lithium vanadyl arsenate (P21/m, No. 11) / r²SCAN+U / bulk modulus B_0 67 GPa
Sc2MoO6 (P321, No. 150) / HSE06 / computed smallest direct band-gap energy E_g,dir 3.79 eV
Co4AlGe3(10-11) surface (R3, No. 146) / r2SCAN (remark: on the second side of (10−11), next to Al, Co and Ge) / DFT-r2SCAN reaction barrier for N2 dissociation from the adsorbed molecular precursor 2.54 eV / activation barrier E_a for dissociative adsorption of N2(g) calculated with the r2SCAN functional 1.59 eV / E_FS(N2 dissociation, adjacent fragments, r²SCAN) 1.00 eV / N2 dissociation TS energy (r2SCAN) 1.593 eV
Y16Zn7PdS32 (P-43m, No. 215) / r²SCANh / atomic volume 23.6 A^3/atom
K2SrCdSb2 (Pmc21, No. 26) / HSE06 / computed band gap E_g 0.87 eV
LuAg16In7B8S32 (I-4, No. 82) / HSE06 / atomic volume 20.4 A^3/atom
CuAu-I ordered In0.5Ga0.5As (P-4m2, No. 115) / r2SCAN / ρ_calc 5.44 g/cm3 / ΔE vs. competing phases 24 meV per atom / cohesive energy 3.14 eV atom⁻¹
DyMg4O(BO3)3 (Cm) / r²SCAN+rVV10 / atomic volume 10.0 A^3/atom
Fe2Co3Si (P-3m1, No. 164) / r2SCAN / rigidity modulus 122 GPa / Young modulus 307 GPa
CePtSi2 (Cmcm, No. 63) / r2SCAN / ρ_calc 8.54 g/cm3 / ΔE vs. competing phases -20 meV per atom / cohesive energy 5.82 eV atom⁻¹ / density of states at the Fermi level 0.65 per eV per atom
PtAl5 (I4/mcm, No. 140) / r2SCAN / atomic volume 16.8 A^3/atom
Cu2ZnSnTe2Se2 (C2, No. 5) / HSE06+D3 / computed smallest direct band-gap energy E_g,dir 0.78 eV / computed E_g^SOC 0.63 eV / ρ_calc 6.06 g/cm3 / ΔE vs. competing phases 23 meV per atom
Li4Hf2Si3O12 (R-3c, No. 167) / evGW0 from r²SCAN / E_g^dir (evGW₀) 7.84 eV
Mg2AlAsN4 (Pmn21) / r2SCAN / energy of the self-trapped hole level above the valence band maximum 0.74 eV / self-trapping energy for holes 0.29 eV
CaGaP (Pnma, No. 62) / r2SCAN / atomic volume 21.7 A^3/atom
Hf3BN2 (P-3m1, No. 164) / r2SCAN / bulk modulus B_0 231 GPa
HfGeS3 (Pnma, No. 62) / r²SCAN+rVV10 / magnetization M 0.00 Bohr magnetons per atom
BiInO4 (Cmmm, No. 65) / HSE06 / computed smallest direct band-gap energy E_g,dir 0.73 eV
SiBr3F (Pnma, No. 62) / derived from HSE06, and from the study of self-trapping (r²SCAN+rVV10, with the carrier's self-interaction removed), with any spin-orbit correction / computed band gap (including any spin-orbit correction) minus the self-trapped electron level depth 3.04 eV
Ni4Pd (Immm, No. 71) / r2SCAN / enthalpy of formation 0.04 eV atom⁻¹
half-Heusler GdNiBi / r2SCAN / magnetization M 0.00 Bohr magnetons per atom
Ti2Ni3Cu3 (Pmm2, No. 25) / revTPSS / ρ_calc 8.11 g/cm3 / density of states at the Fermi level 0.51 per eV per atom
ZnBeGe2N4 (Pc, No. 7) / HSE06 / computed band gap E_g 3.93 eV
Zr2GaSb3 (P-4m2) / r²SCAN+rVV10 / elongation of the equilibrium crystal shape 1 / flatness of the equilibrium crystal shape 1.23 / largest {hkl} Wulff area fraction 25 % / average surface energy of the equilibrium crystal shape 1.24 J m-2 / E_f of a 5 nm nanoparticle -0.469 eV atom⁻¹ / equilibrium morphology sphericity 0.95